1. Ca17O27PbSr9(11-20) surface (R3m, #160): DFT-r2SCAN (remark: perhaps lowered by a distortion) surface energy 0.94 J/m2
2. Fe4Li9Na8O16 (P1, #1): r2SCAN+U density 2.88 g/cm³, energy above competing phases 57 meV/atom
3. IrPt15Se16 (Fmmm, #69): DFT-r2SCAN density 10.52 g/cm³, cohesive energy 4.49 eV/atom
4. As3Mg2PSi2 (C2, #5): G0W0 with spin-orbit coupling calculated band gap 2.11 eV